DFT results

A surface Mo atom (bonded to H and 10 Mo; level with the adsorbate-free surface's top heavy atom; one of 2 alike) beside reacted B2H6 (split into B2H5 (on Mo) and H (on Mo)) on bare Mo(110) (coverage 0.89 per nm²) was studied in RPBE ΔSCF on r²SCAN+rVV10 geometries (remark: its lab check passed, but had no case like this; other products may be lower), where its core-level Mo 3d5/2 binding energy (from the Fermi level, calibrated to one measured line) equals 227.72 eV and its core-level Mo 3d5/2 binding-energy shift (relative to the substrate's own line) equals -0.18 eV.